Simulation summary

When the (11-20) surface of Mg2Cd3S4Te (R3m) (4.2 Å film) is calculated with r2SCAN, the VBM depth below vacuum is 6.20 eV.
When FrPbSb(110) surface (C2/m) (film 8.6 angstroms in thickness) is calculated with HISS, the computed band gap is 0.82 eV.
We ran r2SCAN+D4 on NaBeP(100) surface (P4/nmm) (film 13.1 angstroms in thickness) and found that its electron affinity χ is 2.02 eV.
When Be<sub>2</sub>SbN<sub>3</sub> (Cmc2<sub>1</sub>) is calculated with r2SCANh, the computed band gap is 3.13 eV.